Computed values

Ti3WZr2 (R-3m) by rev-vdW-DF2 -> volume per atom 18.6 Å3/atom
Al2Te3 (I41md) by PBEsol -> volume per atom 34.6 Å3/atom
AuIn (P4/nmm) by r2SCAN -> volume per atom 21.9 Å3/atom
PdSr2Zn (R3m) by PBEsol -> volume per atom 32.1 Å3/atom
HgI3Li (C2/m) by PET-OMat-S+D3(BJ) (machine-learned potential) -> volume per atom 35.5 Å3/atom
PdTe4Ti (P-3m1) by rSCAN -> volume per atom 27.6 Å3/atom
AlY (Cmcm) by PBEsol -> volume per atom 23.9 Å3/atom
Ag2Cu2Te4Ti (I-42m) by PBEsol -> volume per atom 25.5 Å3/atom
AsAtCd2 (I-42d) by PET-MAD-S 1.6+D3(BJ) (machine-learned potential) -> volume per atom 34.3 Å3/atom
AlGePd5 (P4/mmm) by optB88-vdW -> volume per atom 15.6 Å3/atom
AlCaGa2Mg (F222) by r2SCAN -> volume per atom 20.8 Å3/atom
Fe2Ga3Mn3Ni3Ru (Imm2) by r2SCAN+rVV10 -> volume per atom 11.9 Å3/atom